First-principles data

Within DFT (r2SCAN), Nb substituting for Ti in TiTa4 (R-3m) (1 in 7) is found to have a lattice parameter a of 4.664 angstrom, a lattice parameter c of 14.24 angstrom, an average distance from the dopant site to its 8 nearest neighbors of 2.835 angstrom and a volume change per atom of 0.186 %.